Relaxed structures from a DFT study of a Si vacancy near the interface of HfO2/SiO2 on Si(110)

They can include metastable forms and reference structures, such as a clean host or a free molecule. Learned potentials proposed many of the starting structures, and made any amorphous part.

A periodic cell (H4Hf34O130Si121, charge +4), relaxed in r2SCAN:
289
Lattice="10.8885 0 0 0 11.549 0 -0.6497 0.8591 35.8661" pbc="T T T"
Si 2.699 9.643 0.146
Si 2.555 2.091 0.151
Si 2.333 5.771 0.152
Si 6.587 7.778 0.217
Si 7.712 9.886 0.236
Si 8.029 5.886 0.329
Si 1.128 7.832 0.26
Si 0.997 3.84 0.411
Si 6.432 0.297 0.52
Si 6.863 3.828 0.458
Si 8.195 1.83 0.74
Si 3.828 5.873 2.065
Si 3.749 2.074 2.227
Si 5.236 3.95 2.207
Si 5.197 7.81 2.155
Si 8.991 9.454 2.205
Si 3.802 9.736 2.215
Si 9.274 5.881 2.312
Si 10.705 7.836 2.251
Si 5.068 0.145 2.361
Si 10.667 3.919 2.402
Si 9.637 1.792 2.641
Si 0.774 0.395 3.963
Si 2.261 9.923 4.024
Si 2.507 5.991 4.088
Si 6.5 7.812 4.121
Si 6.523 0.167 4.207
Si 2.386 2.138 4.151
Si 6.562 3.981 4.16
Si 7.903 5.92 4.206
Si 1.092 7.9 4.197
Si 7.858 9.769 4.212
Si 7.946 2.048 4.265
Si 1.129 4.106 4.273
Si 10.572 0.205 6.044
Si 5.103 7.925 6.027
Si 3.71 9.878 5.99
Si 5.152 0.184 6.109
Si 3.788 2.106 6.071
Si 5.178 4.016 6.071
Si 3.822 5.964 6.057
Si 9.247 5.955 6.13
Si 10.618 7.868 6.117
Si 9.254 9.795 6.117
Si 9.232 2.126 6.222
Si 10.621 4.041 6.186
Si 1.099 0.2 7.926
Si 6.507 0.197 8.042
Si 2.459 2.119 8.017
Si 6.503 4.046 8.025
Si 2.477 5.956 8.033
Si 7.853 5.979 8.014
Si 1.119 7.898 8.018
Si 6.464 7.91 7.962
Si 2.458 9.823 8.002
Si 7.858 9.801 8.028
Si 7.869 2.124 8.125
Si 1.1 4.051 8.112
Si 10.583 11.715 9.798
Si 9.29 6.009 9.888
Si 5.141 7.885 9.913
Si 10.655 7.907 9.937
Si 9.234 9.817 9.944
Si 3.783 2.134 9.982
Si 9.28 2.135 10.025
Si 5.19 4.027 9.974
Si 3.799 5.945 10.004
Si 3.792 9.831 9.98
Si 5.161 11.743 9.963
Si 10.627 4.063 10.059
Si 6.603 7.903 11.737
Si 1.002 11.728 11.696
Si 2.262 2.144 11.803
Si 6.742 4.058 11.768
Si 8.011 6.006 11.812
Si 1.126 7.878 11.864
Si 2.439 9.82 11.944
Si 7.962 9.826 11.937
Si 6.558 11.784 11.855
Si 8.009 2.059 12.002
Si 2.444 5.915 11.977
Si 0.916 4.072 12.132
Si 5.278 4.054 13.507
Si 5.073 0.43 13.633
Si 3.688 2.341 13.59
Si 5.339 7.971 13.675
Si -0.194 11.739 13.681
Si 3.925 6.031 13.813
Si 9.184 6.003 13.83
Si -0.142 7.768 13.808
Si 3.994 9.923 13.765
Si 9.421 9.708 13.852
Si 9.118 1.915 14.128
Si 10.381 3.993 14.186
O 1.17 0.41 14.614
H 5.709 0.814 14.901
H 8.186 6.187 14.919
O 6.337 8.354 14.892
O 3.189 2.781 15.111
O 5.531 3.975 15.153
O 0.792 7.791 15.172
O 3.399 5.451 15.268
O 8.712 9.325 15.278
O 8.163 1.468 15.387
O 3.834 9.592 15.361
O 0.222 4.252 15.642
Si 4.017 4.019 15.864
Si 7.223 9.231 15.945
O 6.792 10.798 16.042
O 0.423 10.172 16.241
Si 1.236 11.569 16.189
Si 7.571 0.562 16.65
Si 0.866 8.646 16.555
O 2.713 11.357 16.788
Si 3.41 9.895 16.898
O 0.508 1.149 17.013
Si -0.13 4.523 17.21
O 2.35 8.697 17.191
O 9.401 5.401 17.345
O 7.12 8.477 17.33
O 4 3.905 17.43
O 6.497 1.405 17.529
O -0.146 8.103 17.647
O 8.77 11.614 17.603
O 10.435 3.173 18.019
O 1.075 5.292 17.96
O 4.488 9.933 18.086
Si 0.492 1.935 18.413
O 7.05 5.902 18.618
Si 8.636 5.763 18.712
O 1.95 2.312 19.013
Si 6.509 1.819 19.119
O 8.98 7.338 19.171
Hf 6.854 7.937 19.212
Si 10.463 8.04 19.229
O 7.296 3.191 19.314
Hf 3.654 3.733 19.396
Hf 9.12 11.159 19.506
O -0.107 1.019 19.636
Si 1.274 5.591 19.576
O 4.785 7.935 19.673
Si 4.226 9.507 19.665
O 5.006 2.066 19.761
O 2.86 5.607 19.812
O 7.715 9.646 19.841
O 0.625 7.044 19.927
O 7.276 0.637 19.965
O 10.378 9.477 19.962
O 9.004 4.985 20.083
O 2.732 9.823 20.138
O 0.595 4.42 20.448
O 5.038 4.784 20.521
Hf 7.018 4.548 20.746
O 5.238 10.174 20.727
O 6.73 6.723 21.006
Hf 1.63 1.458 21.093
O 3.005 2.97 21.154
Hf 4.519 6.658 21.435
O 9.041 11.308 21.541
Hf 6.929 10.772 21.606
O 3.205 12.042 21.802
Hf 10.133 4.667 21.928
Hf 4.62 2.114 21.99
O 3.122 7.986 22.035
O 0.738 11.208 22.011
O 6.429 3.065 22.073
O 9.587 7.456 22.076
Hf 10.02 9.444 22.233
Hf 2.52 10.008 22.165
O 8.122 5.04 22.543
O 7.8 9.199 22.538
O 9.485 2.872 22.686
O 5.713 12.037 22.651
O 1.051 2.167 22.848
O 3.434 5.587 22.797
Hf 7.782 7.135 22.817
O 0.557 5.559 22.995
O 0.975 8.795 22.962
O 5.643 7.402 23.099
Hf 10.171 0.885 23.275
Hf 1.814 6.993 23.469
O 3.817 2.902 23.728
Hf 7.626 2.934 23.776
O 3.855 10.051 23.756
O 9.773 10.464 23.91
O 8.295 1.004 23.973
O 6.053 4.716 24.447
Hf 4.08 4.846 24.523
Hf 4.934 8.515 24.609
Hf 5.056 11.703 24.601
Hf 1.958 2.3 24.746
O 6.373 10.145 24.66
O 8.391 6.843 24.779
O 3.379 7.137 24.844
O 6.118 1.913 24.864
O 0.248 1.129 25.044
O 3.215 0.807 25.282
O 2.139 4.288 25.265
O 0.704 6.838 25.381
Hf 8.355 10.573 25.492
O 8.045 3.559 25.659
Hf 7.22 5.483 26.013
O 5.921 7.112 26.005
Hf 9.851 7.44 26.156
O 9.9 9.355 26.156
O 3.967 5.42 26.637
O 4.554 9.265 26.575
O 8.923 12.078 26.565
O 5.344 11.825 26.664
Hf 6.59 2.348 26.803
Hf 1.807 5.687 26.782
O 1.667 2.073 26.897
O 7.443 9.817 27.144
Hf -0.045 12.076 27.106
O 4.534 2.557 27.277
O 8.65 6.181 27.338
Hf 3.327 0.831 27.42
O 6.338 4.295 27.423
Hf 4.49 7.367 27.437
O 1.806 10.87 27.365
O 0.205 4.683 27.581
O 2.483 7.553 27.566
Hf 5.756 10.225 27.903
O -0.082 7.443 28.026
Hf 1.182 9.07 28.215
Hf 4.483 4.24 28.395
O 2.535 4.605 28.473
O 7.036 1.572 28.565
O -0.322 1.756 28.569
Hf 1.13 3.08 28.682
O -0.342 10.518 28.661
Hf 9.834 5.689 28.954
O 4.983 6.122 29.027
O 5.242 8.582 28.958
O 4.38 11.489 29.044
O 2.717 1.887 29.301
O 8.368 4.575 29.718
O 8.305 11.318 29.948
O 1.879 9 30.003
Si 7.481 1.156 30.051
Si 9.774 10.686 30.072
O 0.297 4.312 30.172
O 4.828 3.351 30.288
Hf 4.23 1.223 30.57
Hf 5.395 7.326 30.611
O 9.754 6.725 30.661
O 9.572 9.235 30.674
O 8.474 2.199 30.786
O 7.283 7.74 30.805
O 6.142 0.944 30.937
Si 8.296 3.777 31.106
O -0.141 11.502 31.14
Si 8.834 7.915 31.203
O 4.045 8.486 31.497
Si 2.449 8.587 31.452
Si 0.163 3.963 31.746
Si 5.327 4.125 31.668
O 4.934 5.665 31.705
O 0.593 2.387 31.91
O 6.914 3.993 31.906
O 1.815 7.174 31.929
O 9.504 4.139 32.164
O 3.363 11.918 32.181
Si -0.053 0.992 32.327
O 1.905 9.694 32.534
O 1.224 4.744 32.683
O 4.58 3.132 32.763
O 8.781 8.131 32.823
O 9.481 1.09 33.174
Si 1.352 6.281 33.163
Si 2.504 11.027 33.165
O 1.084 12 33.582
O -0.123 6.654 33.697
Si 9.546 7.603 34.097
Si 4.522 3.086 34.369
O 2.32 6.468 34.487
Si 8.936 0.976 34.669
O 3.056 10.666 34.664
O 2.988 3.302 34.837
O 8.015 11.2 34.834
O 5.444 4.3 34.925
H 5.062 8.577 34.877
O 5.032 1.662 34.995
O 8.512 6.76 35.02
O 10.19 8.832 34.973
O 8.23 2.355 35.124
H 10.227 4.592 35.191
Si 0.924 0.851 35.368
O 10.223 12.346 35.661

A periodic cell (H4Hf34O130Si121, charge +3, net moment 1 μB), relaxed in r2SCAN:
289
Lattice="10.8885 0 0 0 11.549 0 -0.6497 0.8591 35.8661" pbc="T T T"
O 10.756 0.092 0.081
Si 2.389 5.824 0.126
Si 8.011 5.929 0.207
Si 6.621 7.857 0.169
Si 7.782 9.94 0.228
Si 6.718 3.913 0.35
Si 1.166 7.891 0.275
Si 2.568 9.822 0.315
Si 6.444 0.318 0.491
Si 2.535 2.103 0.459
Si 1.062 3.918 0.458
Si 8.079 1.974 0.589
Si 1.24 0.148 0.964
Si 3.882 5.939 2.055
Si 5.3 7.839 2.141
Si 9.265 5.954 2.239
Si 9.067 9.516 2.192
Si 3.914 9.735 2.234
Si 3.929 2.194 2.326
Si 5.339 4.072 2.261
Si 10.747 7.872 2.255
Si 5.136 0.186 2.371
Si 10.719 4.056 2.412
Si 9.347 2.205 2.49
Si 1.119 0.242 3.666
Si 2.574 5.989 4.085
Si 6.58 7.854 4.118
Si 2.489 9.837 4.099
Si 6.592 0.187 4.205
Si 2.495 2.133 4.157
Si 6.618 4.091 4.212
Si 7.997 5.979 4.204
Si 1.17 7.898 4.196
Si 7.937 9.8 4.2
Si 7.932 2.119 4.301
Si 1.203 4.094 4.279
Si 10.714 0.193 5.812
Si 5.217 7.908 6.043
Si 5.239 0.194 6.118
Si 3.866 2.114 6.088
Si 5.23 4.04 6.104
Si 3.881 5.984 6.062
Si 9.345 5.981 6.124
Si 10.714 7.887 6.119
Si 3.85 9.849 6.057
Si 9.356 9.818 6.075
Si 9.36 2.118 6.155
Si 10.706 4.059 6.183
Si 1.17 0.202 7.811
Si 6.603 0.204 8.036
Si 2.532 2.118 8.015
Si 6.605 4.041 8.019
Si 2.548 5.965 8.038
Si 7.95 5.979 8.008
Si 1.199 7.914 8.029
Si 6.576 7.91 7.964
Si 2.545 9.834 8.017
Si 7.964 9.816 8.004
Si 7.989 2.112 8.082
Si 1.179 4.053 8.113
Si 10.673 11.718 9.729
Si 9.374 6.006 9.886
Si -0.159 7.913 9.942
Si 5.224 7.895 9.901
Si 9.318 9.825 9.932
Si 3.857 2.133 9.977
Si 9.37 2.126 10.002
Si 5.278 4.02 9.968
Si 3.889 5.944 9.995
Si 3.872 9.841 9.992
Si 5.245 11.75 9.956
Si -0.183 4.063 10.055
Si 6.675 7.903 11.732
Si 1.076 11.728 11.659
Si 2.333 2.148 11.797
Si 6.817 4.043 11.774
Si 8.072 6.005 11.795
Si 1.206 7.879 11.866
Si 2.51 9.832 11.949
Si 8.03 9.83 11.921
Si 6.631 11.784 11.852
Si 8.088 2.056 11.98
Si 2.523 5.924 11.967
Si 0.994 4.074 12.127
Si 5.344 4.061 13.511
Si 5.135 0.434 13.625
Si 3.759 2.341 13.582
Si 5.397 7.984 13.663
Si -0.142 11.734 13.651
Si 4.011 6.022 13.802
Si 9.247 6.001 13.81
Si -0.086 7.771 13.799
Si 9.479 9.703 13.841
Si 4.066 9.923 13.767
Si 9.183 1.908 14.117
Si 10.431 3.993 14.175
O 1.221 0.391 14.595
H 5.789 0.814 14.884
H 8.248 6.194 14.898
O 6.397 8.351 14.887
O 3.24 2.785 15.099
O 5.587 3.96 15.163
O 0.831 7.788 15.178
O 3.465 5.458 15.261
O 8.759 9.341 15.271
O 8.217 1.467 15.377
O 3.89 9.603 15.367
O 0.244 4.25 15.648
Si 4.067 4.021 15.858
Si 7.271 9.237 15.94
O 6.833 10.802 16.047
O 0.457 10.173 16.245
Si 1.272 11.569 16.175
Si 7.61 0.573 16.642
Si 0.901 8.647 16.556
O 2.745 11.361 16.787
Si 3.447 9.902 16.896
O 0.543 1.155 16.991
Si -0.127 4.513 17.211
O 2.387 8.702 17.188
O 9.402 5.389 17.345
O 7.156 8.486 17.329
O 4.027 3.907 17.426
O 6.532 1.416 17.52
O 8.801 11.626 17.606
O -0.109 8.103 17.652
O 10.436 3.158 18.013
O 1.071 5.28 17.973
O 4.513 9.938 18.097
Si 0.506 1.927 18.401
O 7.052 5.906 18.618
Si 8.639 5.764 18.71
O 1.957 2.318 19.009
Si 6.518 1.82 19.115
O 8.988 7.34 19.157
Hf 6.855 7.941 19.207
Si 10.475 8.034 19.229
O 7.302 3.194 19.321
Hf 3.665 3.726 19.389
Hf 9.127 11.152 19.506
O -0.09 1.005 19.622
Si 1.269 5.574 19.588
O 4.784 7.928 19.673
Si 4.232 9.502 19.671
O 5.013 2.064 19.754
O 2.854 5.591 19.819
O 7.722 9.643 19.846
O 0.619 7.029 19.939
O 7.279 0.633 19.961
O 10.385 9.469 19.965
O 9.001 4.994 20.086
O 2.739 9.822 20.139
O 0.585 4.406 20.461
O 5.036 4.793 20.52
Hf 7.012 4.555 20.746
O 5.247 10.16 20.735
O 6.728 6.732 21.009
Hf 1.628 1.462 21.097
O 3.01 2.968 21.152
Hf 4.513 6.659 21.451
O 9.046 11.311 21.535
Hf 6.929 10.779 21.613
O 3.199 12.041 21.804
Hf 10.121 4.681 21.935
Hf 4.609 2.115 22.014
O 3.107 7.98 22.033
O 0.737 11.207 22.006
O 6.418 3.064 22.068
O 9.579 7.449 22.084
Hf 10.018 9.442 22.235
Hf 2.514 10.007 22.169
O 8.103 5.042 22.546
O 7.805 9.207 22.549
O 9.48 2.885 22.687
O 5.692 12.023 22.65
O 3.427 5.588 22.815
Hf 7.769 7.141 22.825
O 1.048 2.161 22.854
O 0.551 5.559 23.005
O 0.967 8.795 22.967
O 5.633 7.415 23.109
Hf 10.162 0.888 23.266
Hf 1.802 6.994 23.483
O 3.785 2.898 23.742
Hf 7.613 2.933 23.768
O 3.832 10.038 23.77
O 8.275 1.005 23.94
O 9.774 10.477 23.9
O 6.016 4.714 24.448
Hf 4.047 4.845 24.553
Hf 4.917 8.507 24.638
Hf 5.037 11.692 24.614
O 6.348 10.133 24.65
O 6.085 1.907 24.824
Hf 1.941 2.29 24.773
O 8.371 6.828 24.782
O 3.36 7.139 24.855
O 0.222 1.127 25.041
O 3.191 0.779 25.294
O 2.107 4.277 25.295
O 0.694 6.827 25.395
Hf 8.332 10.554 25.468
O 8.006 3.552 25.657
Hf 7.194 5.479 26.016
O 5.888 7.096 26.015
O 9.86 9.323 26.108
Hf 9.834 7.42 26.171
O 4.548 9.254 26.619
O 8.884 12.057 26.551
O 3.915 5.424 26.665
O 5.361 11.82 26.677
Hf 6.52 2.361 26.774
Hf 1.77 5.683 26.825
O 1.632 2.04 26.914
O 7.427 9.766 27.097
Hf -0.077 12.061 27.097
O 4.457 2.556 27.224
Hf 3.302 0.795 27.436
O 6.264 4.306 27.396
O 8.617 6.166 27.35
O 1.776 10.839 27.408
Hf 4.479 7.348 27.475
O 0.169 4.667 27.598
O 2.47 7.557 27.641
Hf 5.782 10.193 27.934
O -0.095 7.426 28.036
Hf 1.152 9.062 28.305
Hf 4.436 4.189 28.42
O -0.388 1.749 28.542
O 2.494 4.558 28.491
O 6.896 1.761 28.598
O -0.43 10.503 28.598
Hf 1.08 3.044 28.716
Hf 9.792 5.663 28.983
O 4.925 6.067 29.049
O 5.36 8.512 28.972
O 4.353 11.44 29.044
O 2.668 1.824 29.297
O 8.073 11.331 29.683
O 8.297 4.59 29.774
Si 9.526 10.661 29.917
Si 7.355 1.195 30.023
O 1.786 9.036 30.128
O 0.23 4.327 30.162
O 4.722 3.298 30.325
O 9.186 9.175 30.349
Hf 4.144 1.139 30.607
Hf 5.368 7.223 30.647
O 9.779 6.734 30.669
O 8.391 2.168 30.787
O 6.064 0.931 30.957
Si 8.206 3.745 31.138
O 7.24 7.492 31.056
O -0.532 11.453 31.069
Si 8.794 7.88 31.192
O 4.039 8.425 31.443
Si 2.447 8.534 31.527
O 0.478 2.308 31.7
Si 0.086 3.893 31.724
Si 5.211 4.055 31.715
O 4.828 5.597 31.744
O 6.807 3.917 31.939
O 1.828 7.078 31.908
Si -0.147 0.912 32.246
O 9.434 4.103 32.171
O 3.356 11.79 32.199
O 1.145 4.663 32.685
O 4.41 3.101 32.811
O 8.997 8.319 32.751
O 2.054 9.519 32.756
Si 1.338 6.205 33.149
O 9.509 1.214 33.246
Si 2.35 11.042 33.203
O 0.938 11.816 33.249
O -0.106 6.652 33.716
Si 9.599 7.668 34.058
Si 4.301 2.992 34.414
O 2.33 6.39 34.463
Si 9.011 1.084 34.74
O 2.778 10.979 34.805
O 2.753 2.923 34.92
O 8.46 6.837 34.872
H 5.038 8.674 34.87
O 8.096 11.284 34.858
O 5.027 1.64 34.97
O 5.04 4.325 35.01
O 10.21 8.844 35.01
O 8.224 2.472 35.062
H -0.563 4.581 35.219

A periodic cell (H4Hf34O130Si121, charge +2), relaxed in r2SCAN:
289
Lattice="10.8885 0 0 0 11.549 0 -0.6497 0.8591 35.8661" pbc="T T T"
Si 2.568 2.097 0.17
Si 2.342 5.772 0.17
Si 6.598 7.782 0.229
Si 2.704 9.636 0.159
Si 8.034 5.885 0.339
Si 1.128 7.829 0.278
Si 7.726 9.886 0.257
Si 1.006 3.841 0.427
Si 6.442 0.294 0.528
Si 6.862 3.828 0.459
Si 8.197 1.837 0.749
Si 3.837 5.874 2.078
Si 3.759 2.072 2.241
Si 5.246 3.95 2.214
Si 5.209 7.811 2.165
Si 9.013 9.483 2.226
Si 3.811 9.734 2.225
Si 9.283 5.87 2.316
Si 10.7 7.836 2.264
Si 5.079 0.145 2.365
Si 10.666 3.908 2.412
Si 9.639 1.784 2.642
Si 0.795 0.377 3.979
Si 2.274 9.915 4.037
Si 2.511 5.986 4.1
Si 6.516 7.813 4.129
Si 6.529 0.165 4.217
Si 2.394 2.132 4.163
Si 6.571 3.98 4.169
Si 7.915 5.919 4.21
Si 1.097 7.894 4.204
Si 7.871 9.775 4.225
Si 7.955 2.047 4.268
Si 1.133 4.098 4.28
Si 5.114 7.923 6.035
Si 3.725 9.869 6.002
Si 5.159 0.182 6.117
Si 10.586 0.2 6.057
Si 3.799 2.099 6.079
Si 5.184 4.014 6.08
Si 3.831 5.96 6.066
Si 9.255 5.95 6.14
Si 10.628 7.865 6.13
Si 9.263 9.79 6.133
Si 9.241 2.118 6.229
Si 10.628 4.038 6.194
Si 1.121 11.734 7.941
Si 6.513 0.195 8.046
Si 2.47 2.116 8.024
Si 6.509 4.04 8.033
Si 2.489 5.951 8.046
Si 7.851 5.983 8.016
Si 1.129 7.887 8.033
Si 6.468 7.909 7.977
Si 2.474 9.815 8.01
Si 7.862 9.805 8.041
Si 7.872 2.128 8.129
Si 1.114 4.04 8.114
Si 10.594 11.725 9.802
Si 9.296 5.995 9.883
Si 5.146 7.886 9.929
Si 10.648 7.908 9.943
Si 9.25 9.811 9.948
Si 3.789 2.133 9.988
Si 9.302 2.117 10.012
Si 5.201 4.026 9.984
Si 10.624 4.071 10.045
Si 3.817 5.932 10.019
Si 3.805 9.824 9.993
Si 5.164 11.748 9.967
Si 1.026 11.733 11.698
Si 2.267 2.169 11.818
Si 6.76 4.018 11.782
Si 8 5.994 11.796
Si 6.615 7.878 11.755
Si 6.572 11.77 11.849
Si 1.145 7.867 11.853
Si 2.424 9.842 11.937
Si 7.946 9.825 11.924
Si 8.02 2.056 11.984
Si 2.453 5.944 11.98
Si 0.931 4.078 12.11
Si 5.274 4.094 13.504
Si 5.054 0.437 13.605
Si 3.728 2.342 13.582
Si 5.307 8.01 13.665
Si 4.009 9.917 13.726
Si -0.201 11.727 13.674
Si 3.984 6.012 13.798
Si 9.196 6.004 13.81
Si -0.155 7.789 13.778
Si 9.422 9.702 13.824
Si 9.153 1.906 14.112
Si 10.371 4.003 14.161
O 1.176 11.888 14.624
H 5.774 0.694 14.856
H 8.195 6.224 14.892
O 6.298 8.359 14.925
O 3.19 2.788 15.109
O 5.548 3.939 15.166
O 0.776 7.815 15.164
O 3.431 5.474 15.285
O 8.693 9.353 15.265
O 3.78 9.67 15.347
O 8.183 1.47 15.389
O 0.214 4.242 15.644
Si 4.03 4.025 15.837
Si 7.215 9.236 15.926
O 6.788 10.795 16.117
Si 1.215 11.561 16.202
O 0.383 10.178 16.333
Si 0.859 8.645 16.547
Si 7.579 0.579 16.633
Si 3.388 9.91 16.882
O 2.665 11.364 16.875
O 0.49 1.179 16.991
Si -0.128 4.521 17.196
O 2.346 8.694 17.189
O 7.146 8.473 17.329
O 4.003 3.91 17.424
O 9.408 5.407 17.361
O 6.512 1.429 17.53
O 8.771 11.65 17.625
O -0.129 8.061 17.653
O 10.431 3.19 18.046
O 1.077 5.279 17.975
O 4.48 9.923 18.074
Si 0.487 1.942 18.395
O 7.056 5.889 18.646
Si 8.646 5.763 18.721
O 1.947 2.318 19.01
Si 6.52 1.824 19.11
O 8.978 7.34 19.186
Hf 6.859 7.942 19.178
Si 10.47 8.031 19.224
O 7.312 3.19 19.338
Hf 3.651 3.733 19.357
Hf 9.129 11.163 19.491
O -0.097 1.02 19.632
Si 1.271 5.585 19.581
Si 4.218 9.504 19.642
O 4.786 7.933 19.673
O 5.013 2.073 19.758
O 2.86 5.608 19.825
O 7.712 9.649 19.845
O 7.277 0.64 19.969
O 0.613 7.03 19.951
O 10.378 9.469 19.964
O 9.01 4.993 20.102
O 2.724 9.807 20.134
O 0.602 4.414 20.469
O 5.034 4.779 20.516
Hf 7.016 4.557 20.745
O 5.221 10.178 20.716
O 6.716 6.722 21.018
Hf 1.628 1.471 21.073
O 3.004 2.971 21.145
Hf 4.513 6.651 21.409
O 9.042 11.31 21.542
Hf 6.921 10.768 21.577
O 3.2 12.043 21.784
Hf 10.131 4.67 21.93
Hf 4.618 2.113 21.96
O 3.119 7.982 22.038
O 0.737 11.21 22.008
O 6.422 3.071 22.082
O 9.578 7.457 22.087
Hf 2.514 10.011 22.146
Hf 10.01 9.443 22.222
O 7.791 9.204 22.54
O 8.117 5.039 22.556
O 5.71 12.038 22.642
O 9.479 2.87 22.684
O 1.045 2.167 22.842
O 3.43 5.589 22.798
Hf 7.766 7.14 22.812
O 0.55 5.566 23.006
O 0.968 8.797 22.953
O 5.631 7.404 23.104
Hf 10.167 0.881 23.257
Hf 1.813 6.999 23.459
O 3.812 2.897 23.721
O 3.849 10.057 23.748
Hf 7.625 2.936 23.769
O 9.771 10.463 23.907
O 8.295 1.004 23.979
O 6.045 4.718 24.451
Hf 4.071 4.834 24.511
Hf 4.918 8.519 24.599
Hf 5.05 11.708 24.585
Hf 1.952 2.296 24.733
O 6.361 10.15 24.663
O 8.38 6.849 24.783
O 6.116 1.914 24.861
O 3.363 7.147 24.85
O 0.244 1.123 25.036
O 3.208 0.806 25.276
O 2.131 4.283 25.259
O 0.693 6.841 25.386
Hf 8.349 10.584 25.475
O 8.037 3.563 25.659
Hf 7.211 5.49 26.008
O 5.914 7.116 26.006
Hf 9.841 7.447 26.155
O 9.893 9.362 26.156
O 3.96 5.419 26.631
O 4.54 9.267 26.574
O 8.918 12.08 26.562
O 5.332 11.828 26.657
Hf 6.582 2.353 26.797
Hf 1.803 5.687 26.77
O 1.661 2.072 26.892
O 7.436 9.826 27.134
Hf -0.05 12.076 27.098
O 4.526 2.561 27.271
O 8.644 6.182 27.338
Hf 3.322 0.832 27.413
O 6.331 4.298 27.422
Hf 4.48 7.369 27.431
O 1.801 10.869 27.36
O 0.201 4.689 27.576
O 2.471 7.551 27.566
Hf 5.747 10.227 27.892
O -0.098 7.454 28.03
Hf 1.172 9.071 28.216
Hf 4.477 4.241 28.394
O 2.529 4.604 28.467
O 7.029 1.573 28.557
O -0.331 1.762 28.557
Hf 1.123 3.081 28.678
O -0.342 10.528 28.662
Hf 9.83 5.692 28.954
O 4.973 6.124 29.022
O 5.245 8.581 28.95
O 4.372 11.491 29.039
O 2.708 1.887 29.297
O 8.364 4.574 29.71
O 8.3 11.321 29.94
Si 7.473 1.157 30.044
O 1.87 8.995 30.001
Si 9.77 10.69 30.074
O 0.29 4.312 30.166
O 4.819 3.351 30.286
Hf 4.22 1.223 30.572
Hf 5.388 7.325 30.61
O 9.742 6.726 30.658
O 9.56 9.233 30.654
O 8.462 2.2 30.776
O 7.276 7.738 30.811
O 6.133 0.941 30.927
Si 8.291 3.778 31.101
O -0.153 11.501 31.147
Si 8.827 7.919 31.21
O 4.039 8.488 31.485
Si 2.441 8.584 31.455
Si 0.16 3.96 31.744
Si 5.317 4.122 31.672
O 4.926 5.663 31.696
O 0.585 2.382 31.895
O 6.908 3.999 31.895
O 1.814 7.17 31.928
O 9.499 4.138 32.154
O 3.356 11.908 32.169
Si -0.051 0.988 32.342
O 1.9 9.697 32.527
O 1.224 4.743 32.669
O 4.579 3.126 32.762
O 8.785 8.148 32.822
O 9.48 1.095 33.179
Si 1.343 6.28 33.169
Si 2.496 11.028 33.171
O 1.087 12.002 33.578
O -0.143 6.645 33.663
Si 9.542 7.603 34.102
Si 4.526 3.08 34.378
O 2.305 6.471 34.485
Si 8.936 0.978 34.682
O 3.052 10.664 34.66
O 2.986 3.286 34.829
O 8.023 11.199 34.838
O 5.442 4.305 34.914
H 5.082 8.57 34.881
O 5.046 1.658 34.989
O 8.499 6.76 35.005
O 10.206 8.822 34.966
O 8.232 2.36 35.123
H -0.632 4.598 35.185
Si 0.934 0.856 35.401
O 10.23 12.349 35.662
